Calculated properties

r²SCAN gives Cd3I5 (C2/m) (temperature: 300, carriers: holes, doping: 19) a ratio of the maximum p-type power factor along the best axis to the worst-axis power factor at the same carrier concentration (AMSET, 300 K) of 21.3, a ZT_max (p-type, T = 300 K, κph assumed) of 0.03, a valence-band deformation potential of 1.8 eV and a clamped-ion permittivity ε∞ used for AMSET transport calculations of 4.8.